1. Ta₂Cr₃Mn (space group R-3m, #166), with the lattice vectors of Ta₂V₃Mn: r2SCAN average nearest-neighbour interatomic distance 2.592 Å, average distance from the Cr site to its 6 nearest neighbors 2.491 Å
2. In₇P₅As₂ (space group R3m, #160): r2SCAN volume 26.5 Å³ per atom
3. In₆PN₄Sb (space group P3m1, #156): PBEsol volume 19.4 Å³ per atom
4. Sn2AsTe (space group R-3m): MACE-MPA-0 (machine-learned potential) bulk modulus B_0 48 GPa
5. Hf2CSb (space group P63/mmc): PBEsol formation enthalpy -0.83 eV/atom
6. mercury(II) molybdate (HgMoO₄) (space group C2/c, #15), [100] axis strained uniaxially by +1.6%: WC strain energy 1.399 meV atom⁻¹, applied uniaxial stress (σ > 0 for tension) 2.168 GPa
7. tantalum monosulfide (TaS) (space group Cm, #8): PBEsol volume 15.9 Å³ per atom
8. beta-molybdenum disilicide (space group P6₂22, #180): r2SCAN frequency of the lowest Γ-point optical mode (negative values denote imaginary frequencies) 199.4 1/cm
9. In₅P₄Sb (space group Cm, #8), under uniaxial strain of +3% in the [100] direction, other dimensions fixed: PBEsol (remark: without LO-TO splitting) highest phonon wavenumber at q = 0 (without LO–TO splitting) 310 1/cm
10. ZrMo2N3 (space group P-6m2): PET-OMAD-S (machine-learned potential) second-order elastic constant C44 143.5 GPa, ν_VRH 0.308, polycrystalline longitudinal elastic wave velocity v_l 7.316 km s⁻¹, polycrystalline transverse sound velocity 3.853 km s⁻¹, Debye temperature from elastic wave velocities 588.0 K
11. Na₂Ag₂TiS₄ (space group C222, #21): PBEsol frequency of the lowest Γ-point optical mode (negative values denote imaginary frequencies) -34.44 1/cm, mean high-frequency relative permittivity 5.571, long-wavelength refractive index n_∞ averaged over polarisation directions 2.360
12. Ru₅Ni (space group P4/mmm, #123): HSE06 frequency of the lowest Γ-point optical mode (negative values denote imaginary frequencies) 113.7 1/cm
13. CdZn₃Te₃Se (space group Pmm2, #25): MS0 directionally averaged hole effective mass (harmonic mean) 0.467 m0
14. SrCdSi (space group I-4m2): PET-MAD-S 1.6 (machine-learned potential) formation enthalpy -0.40 eV/atom
15. CsNaMoCl₆ (space group P312, #149), biaxially strained by -1.2% in the (0001) plane: TASK total magnetic moment per atom 0.22 Bohr magnetons per atom
16. antiperovskite Ca3SnO (space group Pm-3m): LDA maximum phonon frequency at Γ (simulation cell) 368.9 1/cm